First-principles data

crystal & space group & theory & remark & energy relative to the composition-weighted average of ZnSe and CdSe in their F-43m forms [meV/atom] \\
\hline
ordered Zn0.25Cd0.75Se & P-43m, #215 & hybrid DFT (HSE06) & doubtful: it includes the strain energy of another functional's geometry & 8.665 \\